First-principles data

| formula | symmetry | case | functional | remark | result |
|---|---|---|---|---|---|
| Nb2PS10 | P21212 | neutral Nb vacancy, site 4c at 0.21 0.75 0.43, Nb-rich | r²SCAN+rVV10 | - | ΔEf without atomic relaxation 6.25 eV; change in net magnetic moment 1 Bohr magnetons |
| Sb2Te2S | R-3m | S self-interstitial (S_i) | r²SCAN+rVV10 with HSE06 band edges | - | transition level ε(2+/0) measured from the VBM 0.03 eV; transition level ε(2+/0) measured down from the CBM 0.43 eV |
| UAsP | P4/nmm | (101) surface, ending in P over As | r2SCAN | - | surface energy per unit area 1.14 J/m² |
| Si2N2O (disilicon dinitride oxide) | Cmc2_1 | diffusion of interstitial Cu, orthorhombic, q = 0, unpaired electrons: 1 | r2SCAN | - | ΔEm ([0 0 1] direction) 0.28 eV; activation barrier for migration along the (1 0 0) plane (upper bound) 2.96 eV |
| GaSe (gallium monoselenide) | C2/m | N incorporated on the Se sublattice (N_Se), Wyckoff 4i, x = 0.34, y = 0, z = 0.32, growth conditions giving the defect its lowest formation energy | r²SCAN+rVV10 with HSE06 band edges | - | formation energy (EF = Eg/2) 1.70 eV |
| Mo3Bi10O24 | C2 | C incorporated on the O sublattice (C_O), 4c site (0.18, 0.14, 0.84) | HSE06 | further charges may be stable | transition level ε(4+/2+) measured from the VBM 2.27 eV; transition level ε(4+/2+) measured down from the CBM 1.55 eV; transition level ε(2+/2-) measured from the VBM 2.34 eV; transition level ε(2+/2-) measured down from the CBM 1.47 eV |
| Sr2C3 | Fdd2 | (100) facet, SrC termination above C | r2SCAN | - | outward shift δz of outer C atoms with respect to mid-slab -0.67 Å; outward shift δz of outer Sr atoms with respect to mid-slab -0.13 Å |
| Al4SbAs3 | P-43m | (110) facet, Al2SbAs termination above Al2As2, from the bulk band edges | HSE06 | - | ionization energy 5.62 eV |
| Y2SiO5 (yttrium oxyorthosilicate) | P2_1/c | (100) facet, O termination above YO, from the bulk band edges | HSE06 | - | ionization energy 6.93 eV |
| InPd6V | P4/mmm | (001) facet, 2 Pd termination above VPd | r2SCAN | - | work function 4.68 eV |
| Ga8As7N | F-43m | neutral vacancy on the N sublattice (V_N), at the N-rich extreme | r2SCAN | - | ΔEf without atomic relaxation 2.19 eV |
| Sn4Se3S | Pm | (102) surface, ending in S over Se and, on the other side, ending in Se over Se and 2 Sn | r²SCAN+rVV10 | - | average surface energy 0.37 J/m²; directionally averaged mean tensile surface stress f 0.1 N/m |
| Ca2Ba3Si2N6 | C2/c | (001) facet, Ba termination above N | r2SCAN | - | outward shift δz of outer Ba atoms with respect to mid-slab -0.11 Å |
| Tl2CS3 | C2/c | (001) surface, ending in S over Tl | r²SCAN+rVV10 | - | surface energy per unit area 0.38 J/m² |
| Y6W0.75Te0.25O12 | R-3 | chemically disordered alloy | HSE06 | - | calculated band-gap energy 4.58 eV |
| BeCd4S5 | I-4 | Li incorporated on the Cd sublattice (Li_Cd), under the most favorable growth conditions for the defect | r²SCAN with HSE06 band edges | further charges may be stable | defect formation energy at the valence band maximum (q = +1) 0.79 eV; defect formation energy at the valence band maximum (q = -1) 1.54 eV |
| alpha-bismuth tetratitanate | - | Sn incorporated on the Bi sublattice (Sn_Bi) | HSE06 | - | transition level ε(+/-) measured from the VBM 2.08 eV; transition level ε(+/-) measured down from the CBM 1.51 eV |
| GaSb (gallium(III) antimonide) | - | diffusion of interstitial Si, q = +2 | HSE06 | - | E_mig for 3D diffusion 1.48 eV |
| CuNiSrBa | R3m | - | r²SCAN+rVV10 | - | geometric thickness of one layer (without vdW radii) 3.94 Å; layer strain upon isolation from the bulk 0.6 %; bulk interlayer spacing 8.07 Å; shortest interatomic distance between layers 4.72 Å |
| Na2HPO3·5H2O | Pmn2_1 | - | r²SCAN+rVV10 | - | E_exf (unrelaxed layer) 64.4 meV/Å^2; bulk interlayer spacing 6.40 Å; shortest interatomic distance between layers 1.81 Å |
| calcium metagermanate perovskite | Pnma | N incorporated on the O sublattice (N_O), crystallographic site 8d, x/a = 0.21, y/b = 0.54, z/c = 0.71 | r²SCAN with HSE06 band edges | - | transition level ε(+/0) measured from the VBM 1.45 eV; donor ionization energy (+/0) 2.44 eV; acceptor ionization energy (0/-) 2.30 eV; transition level ε(0/-) measured down from the CBM 1.58 eV |
| SrNi4Zn8 | I4/mmm | neutral Ni vacancy, Ni-rich | r2SCAN | - | formation enthalpy 1.39 eV |
| Zn2Si2AsP3 | C2 | As-on-P antisite defect (As_P), growth environment most conducive to this defect, lattice site 4c (0.25, 0.76, 0.27) | r²SCAN with HSE06 band edges | - | defect formation energy at the valence band maximum (q = 0) 0.04 eV |
| Ba5P4 | Cmce | (001) facet, 2 Ba termination above P, from the bulk band edges | r²SCAN+rVV10 | - | electron affinity (EA) 0.88 eV |
| Mg2GeS4 | Pnma | Ge-on-S antisite defect (Ge_S), crystallographic site 8d, x/a = 0.17, y/b = 0.52, z/c = 0.25 | HSE06 | - | transition level ε(3+/2+) measured from the VBM 0.79 eV; transition level ε(3+/2+) measured down from the CBM 2.71 eV; transition level ε(2+/+) measured from the VBM 1.37 eV; transition level ε(2+/+) measured down from the CBM 2.12 eV; transition level ε(+/0) measured from the VBM 1.94 eV; donor ionization energy (+/0) 1.56 eV |
| SmTl | Pm-3m | (100) surface, ending in half a plane of Sm over Tl | r2SCAN | - | outward shift δz of outer Sm atoms with respect to mid-slab -0.35 Å |
| Zn2HgMgS4 | I-42m | F incorporated on the S sublattice (F_S), under the most favorable growth conditions for the defect | r²SCAN with HSE06 band edges | - | formation energy (EF = Eg/2) 1.65 eV |
| InAsSe3 | Cmc21 | In vacancy, in the growth that favours it most | r²SCAN+rVV10 with HSE06 band edges | further charges may be stable | formation energy (EF = Eg/2) 0.60 eV |
| Tb3ONSe2 | C2/m | C on O's site | r²SCAN with HSE06 band edges | further charges may be stable | unpaired electron count at charge +4 0.00; unpaired electron count at charge 0 2; unpaired electron count at charge -1 1; unpaired electron count at charge -2 0.00 |
| AgSrP | P6_3/mmc | Sr-on-Ag antisite defect (Sr_Ag) | r²SCAN with HSE06 band edges | - | transition level ε(+/0) measured from the VBM 0.89 eV; donor ionization energy (+/0) 0.00 eV |
| LaCu0.75Rh0.25Ge2 | Cmcm | chemically disordered alloy | r2SCAN | - | enthalpy of mixing -3.9 meV/atom; regular solution parameter Ω -0.084 eV per shared site; density 7.33 g/cm³; unit-cell volume increase over the Vegard value -0.1 % |
| alpha-quartz silicon(IV) oxide | P3_221 | Hf-Li pair (Hf_Si–Li_i) | HSE06 | - | metastable transition level ε(+/0) measured from the VBM 6.46 eV; metastable donor ionization energy (+/0) 1.32 eV |